crystal & symmetry & case & functional & remark & isotropic ¹¹⁹Sn hyperfine coupling a [MHz] & axial ¹¹⁹Sn hyperfine coupling b (A∥ = a + 2b) [MHz] \\
\hline
rutile tin dioxide & #136 & Mg$_{Sn}$, charge +1, spin 3/2, about Cs symmetry, nucleus: Sn with 6 O at 2.00 to 2.18 Å, 2.18 Å from the atom with the most spin, mean of 2 alike & r2SCAN on HSE06 geometries & a lower, rearranged state exists; the ground state is unsure; the isotropic part lacks core polarization & 48.6 & 1.98 \\